r2SCAN run on monoclinic ordered Sc0.5Ga0.25Al0.25N (Pm, no. 6) finished: a = 4.569 angstrom, b-axis lattice constant = 3.281 angstrom, c = 6.707 angstrom